Simulation summary

TiCr<sub>2</sub>Te<sub>4</sub> (C2/m, No. 12) by r²SCAN + SOC → magnetocrystalline anisotropy coefficient 0.71 MJ/m³, MAE 0.26 meV per magnetic atom, magnetic anisotropy field H<sub>K</sub> 3.4 T, magnetic hardness parameter 1.77, theoretical maximum energy product 57 kJ/m³, spin magnetisation 0.53 T
Y2Rh2Ga (C2/c) by r2SCAN → Drude plasma energy ħΩ_p 2.42 eV, root-mean-square Fermi velocity 3.24 ×10⁵ m/s, ρλ 29.7 ×10⁻¹⁶ Ω m², minimum plasma energy ħω_p 1.71 eV, max. plasma freq. 3.03 eV, product of resistivity and electron mean free path along the most favourable axis 20.0 ×10⁻¹⁶ Ω m²
In<sub>2</sub>Pd<sub>3</sub>P (Cmcm, No. 63) by r2SCAN → calculated bandgap energy 0.00 eV
Au<sub>2</sub>Nb<sub>3</sub> (I4/mmm, No. 139) by r2SCAN → L* value 82, a* (CIELAB colour) 0.00, color parameter b* 7, colour coordinate C* (CIELAB) 7
TlAgSeO4 (I-4) by HSE06 → calculated bandgap energy 3.96 eV
C<sub>12</sub>H<sub>14</sub>N<sub>2</sub>O<sub>2</sub>S<sub>2</sub> (P-1, No. 2) by r²SCAN+rVV10 → ΔE<sub>f</sub> -0.17 eV/atom
Sr3CaNi2 (C2/m) by r²SCAN+rVV10 → net spin moment 0.03 μB per atom
InNaCs<sub>2</sub>I<sub>6</sub> (Fm-3m, No. 225) by r²SCAN+rVV10 → energy above hull (E<sub>hull</sub>) 26 meV atom⁻¹, E<sub>coh</sub> per atom 2.67 eV/atom, mass per unit volume 4.53 g/cm³, formation enthalpy with spin-orbit coupling -1.252 eV/atom
Ti2CuB2 (Cmmm) by r2SCAN → modulus of elasticity in shear 149 GPa, Young's modulus 357 GPa, Poisson's ratio ν 0.20, mass per unit volume 5.58 g/cm³, bulk modulus of elasticity 195 GPa, universal anisotropy index A^U 0.42
ZnRhLaSi<sub>2</sub> (I-4m2, No. 119) by r2SCAN → modulus of elasticity in shear 62.2 GPa, Young's modulus 160 GPa, Poisson's ratio ν 0.28, mass per unit volume 6.77 g/cm³, bulk modulus of elasticity 122 GPa, universal anisotropy index A^U 0.22
Gd2Ni2Al (Immm) by r2SCAN → N_5d(E<sub>F</sub>) of Gd in states/(eV·Gd atom) 0.72, N_4f(E<sub>F</sub>) of Gd in states/(eV·Gd atom) 0.041, N_3d(E<sub>F</sub>) of Ni in states/(eV·Ni atom) 0.49, N_3p(E<sub>F</sub>) of Al in states/(eV·Al atom) 0.69
Ir<sub>3</sub>RuFe (C2/m, No. 12) by r2SCAN → calculated band gap including spin-orbit coupling 0.00 eV
CrMgBiO<sub>5</sub> (P2<sub>1</sub>/c, No. 14) by r²SCAN+U → hole effective mass along the b axis 1.8 m0, hole effective mass at 2° from the a axis 2.7 m0, m<sub>h</sub> at 2° to the (001) plane normal 4.9 m0
Mg<sub>2</sub>AgRbF<sub>6</sub> (P4/mmm, No. 123) by r2SCAN → mean atoms-in-molecules (AIM) charge on Rb 0.89 e, mean atoms-in-molecules (AIM) charge on Ag 0.81 e, mean atoms-in-molecules (AIM) charge on Mg 1.79 e, mean atoms-in-molecules (AIM) charge on F -0.88 e
V<sub>2</sub>Fe<sub>2</sub>PbO<sub>8</sub>F<sub>2</sub> (C2/m, No. 12) by r²SCAN+U shifted to the HSE06 gap → RI at 589 nm (26° from the c axis) 2.09, n<sub>b</sub>(589 nm) 2.17, refractive index at 589 nm in a direction 49° from the a axis 2.32
ordered TiIn<sub>0.75</sub>Al<sub>0.25</sub> (P4/mmm, No. 123) by r2SCAN → Ti 3d orbital occupancy per atom 2.9, E<sub>F</sub>-referenced center of mass of the occupied Ti 3d partial DOS -1.34 eV, In 5s orbital occupancy per atom 1.1, E<sub>F</sub>-referenced center of mass of the occupied In 5s partial DOS -6.37 eV, In 5p orbital occupancy per atom 2.5, E<sub>F</sub>-referenced center of mass of the occupied In 5p partial DOS -3.23 eV